crystal	space group	system	functional	result
InSn4Te5	I4/m	-	DFT-r2SCAN	net spin moment 0.00 μB/atom
Cu4ZrSe4	I-42m	-	DFT-HSE06	theoretical band gap 2.51 eV
Y4Al2O	I4/mmm, No. 139	-	DFT-r2SCAN	first-step mass uptake from ice 1.5 %
Fe3Co7	C2/m, No. 12	-	DFT-r2SCAN	G 110 GPa; Young's modulus of elasticity 280 GPa
TmCo2Ga3	Cmcm, No. 63	-	DFT-r2SCAN	G 55 GPa; Young's modulus of elasticity 142 GPa
Ga2Te3	Imm2, No. 44	-	DFT-HSE06	theoretical Eg^dir 1.15 eV
Ga4SnSb2Se	I-42m, No. 121	-	QSGW	minimum vertical gap Eg,dir in qsGW 0.80 eV
HgSn3SbP	P21/m, No. 11	-	r²SCAN+rVV10	principal plasma energy ratio ħω_p,mid/ħω_p,max 0.98; flat-surface solar absorptance 35 %; daylight transmittance at a film thickness of 200 nm 0.00 %; plasmonic quality factor −ε1/ε2 at 555 nm 0.32; R(555 nm) 66 %; ΔR between polarizations at 555 nm 16 points
Mg2In7	C2/m, No. 12	spin-orbit: if heavy	anisotropic Eliashberg theory in r²SCAN	Tc (anisotropic Eliashberg, r2SCAN, any SOC correction included) 2.6 K
Pt3ZnB	R-3m, No. 166	-	DFT-r2SCAN	bulk modulus B0 187 GPa
Sr6CaSn(BO3)6	R-3, No. 148	-	DFT-r2SCAN	lattice thermal conductivity along the most conductive direction at 300 K (BTE, r2SCAN) 1.90 W/(m K)
Ba4ZrO6	R-3c	-	DFT-r2SCAN	lattice thermal conductivity along the most conductive direction at 300 K (BTE, r2SCAN) 2.67 W/(m K)
(111)-oriented Ag4Te5S surface	Pmmn, No. 59	-	DFT-r2SCAN	surface energy γ 0.25 J/m2
(11-1)-oriented CsPt2P2 surface	C2/m, No. 12	-	DFT-r2SCAN	surface energy γ 0.38 J/m2
MgHgTe2	I-42d	-	r²SCANh	formation energy -0.66 eV per atom
NaAuTe	P63/mmc	(11-20) surface	r²SCAN+rVV10	surface energy γ 0.40 J/m2